formula & symmetry & method & remark & energy of mixing from CsRbAuCl and CsKAuCl in the R3m structure [meV/atom] \\
\hline
monoclinic Au3Cl3Cs3K2Rb & Cm, no. 8 & DFT-HSE06 & doubtful: it includes the strain energy of another functional's geometry & 0.950 \\